Calculated properties

Crystal & System & Functional & Remark & Result \\
\hline
interfacial Ge dangling bond (Si₂Ge back-bonds) at SiO2 on unstrained Si0.75Ge0.25(001) & 1.4 Å into the Si0.75Ge0.25 from interface 1, total charge +1, reaction: Ge-H + H in a bond of the channel → bare Ge + H2 & r2SCAN + transition-state theory with a kT/h prefactor & one path at one site in one model; the reactants have a lower arrangement; the same calculation in HSE06 missed its lab check & log10 of the forward rate constant (s⁻¹) from the ZPE-corrected barrier at 125 °C 4.8; log10 of the forward rate constant (s⁻¹) from the ZPE-corrected barrier at 400 °C 8.3 \\
an O vacancy near the interface of SiO2 on Si(001) (model 3) & 0.1 Å into the amorphous SiO2 from interface 1, total charge 0, reaction: Si-Si + H2O → Si-OH + H-Si & HSE06 + transition-state theory with a kT/h prefactor & one path at one site in one model; not checked against measurements & log10 of the forward rate constant (s⁻¹) from the ZPE-corrected barrier at 125 °C -7.1; log10 of the forward rate constant (s⁻¹) from the ZPE-corrected barrier at 400 °C 1.3; log10(k_rev/s⁻¹) with zero-point energy correction at 125 °C -17.0; log10(k_rev/s⁻¹) with zero-point energy correction at 400 °C -4.6 \\
interfacial Ge dangling bond (Si₂Ge back-bonds) at SiO2 on unstrained Si0.5Ge0.5(001) & 0.5 Å into the Si0.5Ge0.5 from interface 2, total charge 0, reaction: Ge-H → bare Ge + H in a nearby bond & r2SCAN + transition-state theory with a kT/h prefactor & one path at one site in one model; more than one step, with one saddle converged; the same calculation in HSE06 missed its lab check & log10 of the forward rate constant (s⁻¹) from the ZPE-corrected barrier at 125 °C -14.1; log10 of the forward rate constant (s⁻¹) from the ZPE-corrected barrier at 400 °C -2.8 \\